DFT results

aluminum (space group Fm-3m, #225), substrate-free layer, 0.42 nm thick, parallel to the (110) plane, 3-layer slab at 300 K, current in the [1-10] direction by DFT-r2SCAN (remark: not checked against measurements) => Sharvin conductance per width GSh/W at a Fermi-level offset of -0.2 eV 8.36 G₀/nm, Sharvin conductance per width GSh/W at a Fermi-level offset of -0.1 eV 8.77 G₀/nm, Sharvin conductance per width GSh/W at a Fermi-level offset of +0.1 eV 9.22 G₀/nm, Sharvin conductance per width GSh/W at a Fermi-level offset of +0.2 eV 9.27 G₀/nm
Rh (space group Fm-3m), free-standing 1.14 nm thick (100) film, 6 atomic layers, with 6.9 H atoms/nm² adsorbed in an ordered layer on the top face, 300 K, current along [011] by DFT-r2SCAN (remark: not checked against measurements) => ballistic conductance per unit width 20.7 G₀/nm, ballistic conductance normalised to cross-sectional area 1.40 ×10¹⁵ S/m², specific ballistic conductance (G/A) divided by its bulk value 0.606, (σ/τ)/(σ/τ)_bulk at equal constant τ 0.429, G_bal/G_bal,clean along the same crystal direction 0.761
titanium nitride (space group Fm-3m, #225), substrate-free layer, 0.64 nm thick, parallel to the (100) plane, 3 atomic layers thick, top surface covered by an ordered oxygen overlayer at 5.6 atoms nm⁻², T = 300 K, current ∥ [001] by DFT-r2SCAN (remark: not checked against measurements; partly reconstructed from the ideal cut) => ballistic conductance per unit width 5.93 G₀/nm, ballistic conductance normalised to cross-sectional area 0.724 ×10¹⁵ S/m², specific ballistic conductance (G/A) divided by its bulk value 0.643, (σ/τ)/(σ/τ)_bulk at equal constant τ 0.502, G_bal/G_bal,clean along the same crystal direction 0.676
ruthenium (space group P63/mmc, #194), substrate-free layer, 0.7 nm thick, parallel to the (10-10) plane, [0001] transport at 300 K, ordered fluorine adlayer of 8.7 atoms per nm² on top of a slab of 6 atomic layers, each face cut at a plane of ruthenium 0.78 Å above the next plane by PBEsol on rescaled r²SCAN geometries (remark: not checked against measurements; functionals differ widely on its moments) => ballistic conductance per unit width 8.77 G₀/nm, ballistic conductance normalised to cross-sectional area 0.971 ×10¹⁵ S/m², specific ballistic conductance (G/A) divided by its bulk value 0.573, (σ/τ)/(σ/τ)_bulk at equal constant τ 0.234, ratio of majority-spin to total ballistic conductance 52 %, G_bal/G_bal,clean along the same crystal direction 0.673